Computed values

According to GGA-PBEsol, Pt₂Co₃ (No. 166) (cell parameters taken from Pt₂Cu₃) has a calculated band gap of 0.00 eV. According to r²SCAN, TiNbCu₃Al₃ (No. 99) has a calculated band gap of 0.00 eV. At the GGA-PBEsol level, NaLiZnSe2 (P3m1) shows a calculated band gap of 1.11 eV. According to DFT-LDA, Ag2ZnSiS4 (Pc) has a calculated band gap of 1.85 eV. As measured, it has a band gap of 3.28 eV (monoclinic, direct). According to HSE, VCuNi (No. 187) (cell parameters taken from VPtNi) has a calculated band gap of 0.00 eV. According to HSE, SrPdAu₄ (No. 38) has a calculated band gap of 0.00 eV. According to DFT-LDA, CoWMo₆ (No. 12) (remark: not the ground state) has a calculated band gap of 0.00 eV. According to HSE, NaCP (Cc) has a calculated band gap of 3.49 eV.